Task: estimate the rev-vdW-DF2 result for the band of the Si-O stretch of OH bonded to Si (mixed with the bend of OH bonded to Si; motion of the slab's own bonds; the higher in wavenumber of 2 such; one mode per cell) at the reacting site before the step O-H* + SiMe3(NMe2) → O-SiMe2(NMe2)* + CH4 on a-SiO2 surface at a coverage of 4.1 OH/nm² (1.5 nm² cell) (remark: such values missed their lab check in r2SCAN+rVV10; one small patch, and a learned potential made the glass).
Answer: wave number (harmonic) 1039 cm-1